Computed values

* monoclinic ZnRu<sub>8</sub>Mg in P2/m: r²SCAN shear modulus 126 GPa, Young's modulus 318 GPa
* tetragonal Cu<sub>2</sub>KO<sub>2</sub> in I4<sub>1</sub>/amd: r²SCAN bulk modulus 40 GPa
* Sr3W2O9 in C2/c, (10-2) surface: r²SCAN surface energy 0.65 J/m2
* triclinic AgAu<sub>7</sub>Se<sub>8</sub>O<sub>24</sub> in P-1: optB86b-vdW density 6.65 g/cm³, energy above competing phases 45 meV/atom
* Ba3PtZrSe2S4 in Cc: r²SCAN volume 27.9 Å³/atom
* orthorhombic Zr<sub>3</sub>Mg<sub>2</sub>N<sub>5</sub> in Cmmm: r²SCAN shear modulus 160 GPa, Young's modulus 386 GPa
* (10-11) hexagonal NbLiSeS surface in P6<sub>3</sub>mc: r2SCAN+rVV10 (remark: may be polar) surface energy 1.27 J/m2
* (0001) hexagonal Ti<sub>2</sub>PSe<sub>2</sub> surface in P6<sub>3</sub>/mmc: r²SCAN surface energy 0.07 J/m2
* tetragonal AlBeMgAgTe<sub>4</sub> in I-4: a search for surface states (r2SCAN+rVV10) (remark: may differ on a face or cut of like energy) computed part of the gap that surface states fill 0.30 eV, computed reach of filled surface states into the gap 0.00 eV, computed reach of empty surface states into the gap 0.30 eV
* (01-15) rhombohedral Sr<sub>2</sub>CdP<sub>2</sub>O<sub>8</sub> surface in R3: r²SCAN surface energy 0.68 J/m2
* monoclinic BeGe<sub>20</sub>Si<sub>10</sub>N<sub>40</sub> in Pm: r²SCAN density 4.69 g/cm³, energy above competing phases 38 meV/atom, cohesive energy 5.03 eV/atom
* hexagonal HgMgO<sub>2</sub> in P6<sub>3</sub>/mmc: r²SCAN bulk modulus 107 GPa
* monoclinic sodium dimolybdate in C2/m: PBEsol energy of formation -2.05 eV/atom; vs experiment: Na2Mo2O7 (Cmce): formation enthalpy = -2245.1 kJ/mol (298 K)
* (102) tetragonal Al<sub>2</sub>La<sub>3</sub>O<sub>7</sub> surface in I4/mmm: r²SCAN surface energy 1.34 J/m2
* Cu2ScO4 in C2/c, (110) surface: r2SCAN+U (remark: may be polar) surface energy 1.46 J/m2
* hexagonal In<sub>4</sub>Ni<sub>7</sub>Ge<sub>3</sub> in P6/m: r²SCAN density 8.17 g/cm³, energy above competing phases 79 meV/atom, cohesive energy 4.01 eV/atom, states at Fermi level 0.52 per eV per atom
* monoclinic Al<sub>2</sub>Cd<sub>3</sub>BaSi<sub>2</sub>O<sub>10</sub>F<sub>2</sub> in C2: HSE06 computed band gap 4.54 eV
* rhombohedral Ti<sub>4</sub>GeC<sub>2</sub>O in R-3m: r²SCAN volume 11.7 Å³/atom
* NaTi6O12 in C2/m: r²SCAN energy of formation -3.22 eV/atom
* hexagonal IrKO<sub>2</sub> in P6<sub>3</sub>/mmc: HSE06 computed band gap 3.37 eV
* LiY3Sc4Si3Te in P4/nmm: r²SCAN volume 23.0 Å³/atom
* rhombohedral Co<sub>27</sub>Mn<sub>26</sub>Lu in R3m: r²SCAN volume 11.8 Å³/atom
* cubic Mo<sub>3</sub>Y<sub>2</sub>Sr<sub>3</sub>O<sub>6</sub>N<sub>6</sub> in Ia-3: r²SCAN density 4.94 g/cm³, energy above competing phases 12 meV/atom, cohesive energy 5.87 eV/atom
* Cu2FeInSe4 in I-42m: r2SCAN+rVV10 volume 22.5 Å³/atom
* (130) orthorhombic ZrCa<sub>6</sub>O<sub>8</sub> surface in Cmc2<sub>1</sub>: r²SCAN (remark: on (130), C next to Zr, H to O and Zr) barrier to splitting adsorbed CH4 in r2SCAN 0.79 eV, barrier to splitting gaseous CH4 in r2SCAN 0.60 eV, transition-state energy for splitting CH4 in r2SCAN 0.60 eV
* α-titanium nitride iodide in Pmmn: rev-vdW-DF2 energy of formation -1.26 eV/atom
* monoclinic bismuth diselenide in C2/m: G0W0 from r2SCAN (with r2SCAN's spin-orbit coupling added) computed least direct gap by G0W0 with spin-orbit coupling 0.98 eV, computed excess of the least direct gap over the band gap by G0W0 with spin-orbit coupling 0.19 eV
* ZnGeO3 in C2/c: HSEsol volume 10.9 Å³/atom
* Bi3FeO7 in P21, (100) surface: r2SCAN+U+rVV10 surface energy 0.79 J/m2
* hexagonal IrBa<sub>3</sub>Te<sub>5</sub> in P6<sub>3</sub>/mcm: r²SCAN energy of formation -1.33 eV/atom
* CsCl-type IrSc: r²SCAN bulk modulus 181 GPa
* monoclinic Cr<sub>5</sub>MnMgTe<sub>8</sub> in C2/m: r²SCAN net moment 1.53 μB/atom